Calculated properties

monoclinic zirconia [#14], (Al_Zr–C_O) defect complex, charge 0, spin 1/2, on the O site with 3 Zr at a mean 2.09 Å, about C1 symmetry, nucleus: Zr with 7 O at 2.06 to 2.29 Å and 1 C at 2.78 Å, 2.78 Å from the atom with the most spin | r2SCAN on HSE06 geometries (remark: this charge is never the stable one; the isotropic part is numerically unsure by about 3 MHz; the isotropic part lacks core polarization; in a test radical the isotropic part was over 25% off the all-electron value) | isotropic ⁹¹Zr HFCC: 12.6 MHz
ordered Hf0.5Zr0.5O2 [#7], (Sc_Hf–Ti_Hf) defect complex, polar orthorhombic phase, Hf and Zr in alternate (001) planes, charge 0, spin 1/2, about C1 symmetry, nucleus: Zr with 7 O at 2.02 to 2.29 Å, 2.28 Å from the atom with the most spin | r2SCAN on HSE06 geometries (remark: hardly checked against measurements for such a metal; a lower, rearranged state exists; the isotropic part is numerically unsure by about 3 MHz; the isotropic part lacks core polarization; in a test radical the isotropic part was over 25% off the all-electron value) | isotropic ⁹¹Zr HFCC: 6.75 MHz